First-principles data

We ran r2SCAN+rVV10 on Y4SnS2 (Cmcm) and found that its states at Fermi level with spin-orbit coupling is 0.71 per eV per atom. We ran r²SCAN on Pd₂HfF₈ (C2/m, No. 12) and found that its energy above hull is 69 meV/atom, its cohesive energy is 4.52 eV/atom, its density is 5.87 g/cm³ and its formation energy with spin-orbit coupling is -2.553 eV/atom. When Rb3Re2NCl10 (I4/mmm) is calculated with r2SCAN+rVV10, the energy above hull is 10 meV/atom, the cohesive energy is 3.76 eV/atom, the density is 3.81 g/cm³ and the formation energy with spin-orbit coupling is -1.476 eV/atom. When BaZn2P2 (P-3m1) is calculated with r²SCAN, the distance to the next valence band is 0.00 eV. When NbVCo₂Sn₂ (Pm, No. 6) is calculated with r²SCAN, the distance to the next valence band is 0.00 eV. We ran r2SCAN+rVV10 on C₁₂H₁₄N₄O₃ (P1̄, No. 2) and found that its mean Bader basin volume (C) is 9.2 Å³, its mean Bader basin volume (H) is 6.3 Å³, its mean Bader basin volume (O) is 15.1 Å³ and its mean Bader basin volume (N) is 13.0 Å³. When SrCo(SeO₄)₂ (R3̄, No. 148) is calculated with r2SCAN+U, the field gradient Vzz (Sr) is 1.10 ×10²¹ V/m², the field gradient's asymmetry (Sr) is 0.00, the quadrupole coupling size (Sr) is 8.10 MHz, the highest NQR line (Sr) is 1.35 MHz, the field gradient Vzz (Co) is 9.37 ×10²¹ V/m² and the field gradient's asymmetry (Co) is 0.00. We ran r2SCAN+U on TlNpF₅ (Immm, No. 71) and found that its mean Bader charge (Tl) is 0.93 e, its mean Bader charge (Np) is 2.79 e and its mean Bader charge (F) is -0.74 e. When Mg₃Au₂ (I4/mmm, No. 139) is calculated with r²SCAN, the wavelength (dip in reflectance) is 620 nm and the reflectance (dip in reflectance) is 80 %. When Ag₂CdPdCl₆ (P1, No. 1) is calculated with r2SCAN with spin–orbit coupling, the valence spin splitting is 9 meV, the valence spin splitting coefficient α is 0.14 eV Å and the conduction spin splitting is 0.00 meV. We ran r²SCAN on Hf₂RuPt₅ (Pbam, No. 55) and found that its mean Bader charge (Hf) is 1.93 e, its mean Bader charge (Ru) is -0.24 e and its mean Bader charge (Pt) is -0.73 e. When CeNi₂Sn (Pmma, No. 51) is calculated with HSE06, the computed band gap is 0.00 eV.